With AM05, we obtain for Ba₂AgIn₇ in C222, No. 21 an average DOS within approximately ±0.4 eV of the Fermi level of 0.384 states/eV per atom.
Calculations on Hf₆CN₅ in R-3, No. 148 with WC yield an average DOS within approximately ±0.4 eV of the Fermi level of 0.231 states/eV per atom.
Calculations on Ca₃Mg₂Ga₄ in C2/m, No. 12 with N12 yield an average DOS within approximately ±0.4 eV of the Fermi level of 0.496 states/eV per atom.
Calculations on the point defect W_Nb in TiNbV₄ in F-43m, No. 216 (1 in 4) with hybrid DFT (HSE06) yield an average DOS within approximately ±0.4 eV of the Fermi level of 1.223 states/eV per atom.
With DFT (PBEsol), we obtain for V₁₅Pt in Pm-3m, No. 221 an average DOS within approximately ±0.4 eV of the Fermi level of 1.327 states/eV per atom.
With hybrid DFT (HSE06), we obtain for Cu₃SbSe₄ in Pmm2, No. 25 an average DOS within approximately ±0.4 eV of the Fermi level of 0.344 states/eV per atom.
Calculations on the point defect Hf_Sc (8-fold site) in Sc₄IrCoNi₂ in R-3m, No. 166 (1 in 16) with DFT (PBEsol) yield an average DOS within approximately ±0.4 eV of the Fermi level of 0.641 states/eV per atom.
With HISS, we obtain for Sr₃Pd₄Bi₂Sb₂ in P-3m1, No. 164 an average DOS within approximately ±0.4 eV of the Fermi level of 0.249 states/eV per atom.
Calculations on TaW₃ in P4/mmm, No. 123 with HISS yield an average DOS within approximately ±0.4 eV of the Fermi level of 0.317 states/eV per atom.
Calculations on a sheet of TaMoS2Se2 with hybrid DFT (HSE06) yield an average DOS within approximately ±0.4 eV of the Fermi level of 0.314 states/eV per atom.
Calculations on the neutral point defect Va_In in Nb₅In in P4/mmm, No. 123 (24-atom cell) with DFT (PBEsol) yield an average DOS within approximately ±0.4 eV of the Fermi level of 0.923 states/eV per atom.
Calculations on HfTiAl2 in P4/mmm with DFT (LDA) yield an average DOS within approximately ±0.4 eV of the Fermi level of 0.826 states/eV per atom.
With optB88-vdW, we obtain for the point defect Ag_Pd (next to 8 Au and 4 Pd) in Pd₃Au₄Bi in I4/mmm, No. 139 (1 in 15) an average DOS within approximately ±0.4 eV of the Fermi level of 0.437 states/eV per atom.
With hybrid DFT (HSE06), we obtain for RuPdGaAl in Pmmm, No. 47 an average DOS within approximately ±0.4 eV of the Fermi level of 0.199 states/eV per atom.
With BEEF-vdW, we obtain for Zr₂Sn in P6₃/mmc, No. 194 an average DOS within approximately ±0.4 eV of the Fermi level of 0.689 states/eV per atom.
Calculations on the point defect Fe_Co in CoPd₃Ni₄ in C2/m, No. 12 (1 in 4) with HSE03 (remark: doubtful: the cells may be in different spin or electronic states, so their differences needn't come from the stated change) yield an average DOS within approximately ±0.4 eV of the Fermi level of 0.352 states/eV per atom, a spin polarization around the Fermi energy of -35.97 % and a total spin moment per cell of 28.2 μB.
Calculations on a neutral Hf vacancy in HfZrTaSi6 in P2 (36-atom cell) with DFT (PBEsol) yield an average DOS within approximately ±0.4 eV of the Fermi level of 0.343 states/eV per atom.
Calculations on the point defect N_C in Ni₆In₂C in P4/mmm, No. 123 (1 in 4) with r2SCAN+rVV10 yield an average DOS within approximately ±0.4 eV of the Fermi level of 0.651 states/eV per atom.
With hybrid DFT (HSE06), we obtain for HfZrMoRh in P4mm, No. 99 an average DOS within approximately ±0.4 eV of the Fermi level of 0.629 states/eV per atom.
With DFT (PBEsol), we obtain for the point defect Ag_Ti in TiW₇ in P-4m2, No. 115 (1 in 4) an average DOS within approximately ±0.4 eV of the Fermi level of 0.636 states/eV per atom.
Calculations on fluorite-type PtIn₂ with PBEsol+SOC yield an average DOS within approximately ±0.4 eV of the Fermi level of 0.393 states/eV per atom.
Calculations on a neutral V vacancy (14-fold site) in V4W3Cr in P4/mmm (32-atom cell) with hybrid DFT (HSE06) yield an average DOS within approximately ±0.4 eV of the Fermi level of 0.730 states/eV per atom.
Calculations on RhCo3 in P63/mmc with optB88-vdW yield an average DOS within approximately ±0.4 eV of the Fermi level of 1.290 states/eV per atom, a spin polarization around the Fermi energy of -6.10 % and a largest local magnetic moment (spin contribution) of 1.581 μB.
With HISS, we obtain for La₂Cu₃AuAs₄ in P-4m2, No. 115 (remark: doubtful) an average DOS within approximately ±0.4 eV of the Fermi level of 0.115 states/eV per atom.
With OFR2, we obtain for Heusler FeCo2Ge in Fm-3m an average DOS within approximately ±0.4 eV of the Fermi level of 0.852 states/eV per atom and a largest local magnetic moment (spin contribution) of 2.958 μB.
Calculations on a neutral Sc-on-Ru antisite in ScRuGa in P-62m (27-atom cell) with DFT (LDA) yield an average DOS within approximately ±0.4 eV of the Fermi level of 0.615 states/eV per atom.
Calculations on CeCo4B4-type YRh₄B₄ with DFT (LDA) yield an average DOS within approximately ±0.4 eV of the Fermi level of 0.419 states/eV per atom.
Calculations on the point defect Te_P (site 1 of 2) in B₇N₅P₂ in R3m, No. 160 (16.7% Te) with DFT (PBEsol) yield an average DOS within approximately ±0.4 eV of the Fermi level of 0.097 states/eV per atom.
With hybrid DFT (HSE06), we obtain for Ba₃Mg₂Al₇ in R-3m, No. 166 an average DOS within approximately ±0.4 eV of the Fermi level of 0.395 states/eV per atom.
With r2SCAN+SOC, we obtain for Ag₅InSn in P4/mmm, No. 123 an average DOS within approximately ±0.4 eV of the Fermi level of 0.363 states/eV per atom.
With DFT (LDA), we obtain for δ′-dititanium nitride an average DOS within approximately ±0.4 eV of the Fermi level of 0.465 states/eV per atom.
Calculations on the point defect Si_C (next to 3 Ta and 3 Ti) in TiTa₅Al₂C₄ in P-3m1, No. 164 (25% Si) with N12 yield an average DOS within approximately ±0.4 eV of the Fermi level of 0.377 states/eV per atom.